CrCo7 [Fm-3m], substitutional manganese impurity at the chromium site (Mn(Cr)), substitution level 1/4 | DFT (r2SCAN) | lattice constant a 7.078 Å | mean distance from the doped site to its 12 nearest neighbours 2.513 Å | change in volume per atom -0.001 %
ScAgV2O7 [C2], substitutional tungsten impurity at the vanadium site (W(V)), substitution level 1/6 | MS0 (remark: doubtful: it includes the strain energy of another functional's geometry) | substitution energy 2.0 eV
K6Na6Pt6SbTe11 [Cm] | DFT (r2SCAN) | calculated gap between filled and empty levels 0.355 eV
ordered Hf2Sn0.5Ge0.5 [P4/mcc] | DFT-PBEsol | volume 20 Å³ per atom